First-principles data

formula; symmetry; method; length of lattice vector a [Å]; c-axis length [Å]
MoVS3Te; P3m1; rVV10; 3.314; 25.27